First-principles data

[rev-vdW-DF2] interstitial N atom beneath the Cu(111) surface, 2.0 N atoms/nm², most stable site up to 2.15 Å deep (remark: this method missed its lab check on pure metals): nitrogen absorption energy (gas reference: NH3 minus 3/2 H2, negative for exothermic uptake) = 2.48 eV, energy relative to adsorbed N = 0.28 eV
[RPBE on rescaled rev-vdW-DF2 geometries] interstitial P atom beneath the Ru(0001) surface, 1.7 P atoms/nm², most stable site 2.15 to 4.3 Å deep (remark: the same calculation in rev-vdW-DF2 missed its lab check on pure metals): phosphorus absorption energy (gas reference: PH3 minus 3/2 H2, negative for exothermic uptake) = 3.51 eV, energy relative to adsorbed P = 5.29 eV
[BEEF-vdW on rescaled rev-vdW-DF2 geometries] interstitial F in the subsurface of Si-terminated tetragonal WSi2(112), 1.2 F atoms/nm², most stable site up to 2.15 Å deep (remark: the same calculation in rev-vdW-DF2 missed its lab check on pure metals): reaction energy for HF(g) → F(absorbed) + ½ H2(g) (negative if exothermic) = 2.53 eV, energy relative to adsorbed F = 4.36 eV
[rev-vdW-DF2] interstitial S atom beneath the Ir(111) surface, 1.7 S atoms/nm², most stable site 2.15 to 4.3 Å deep (remark: this method missed its lab check on pure metals; a host atom moved far off its site): absorption energy (S referenced to gas-phase H2S − H2, negative = exothermic) = 4.28 eV, energy relative to adsorbed S = 6.66 eV
[rev-vdW-DF2] subsurface interstitial P under the Si-terminated C54-TiSi2(111) surface, axes a < b < c, 1.5 P atoms/nm², most stable site 2.15 to 4.3 Å deep (remark: this method missed its lab check on pure metals; the clean surface is partly reconstructed; metastable, as a structure with a displaced host atom lies over 1 eV lower): phosphorus absorption energy (gas reference: PH3 minus 3/2 H2, negative for exothermic uptake) = 2.38 eV, energy relative to adsorbed P = 3.28 eV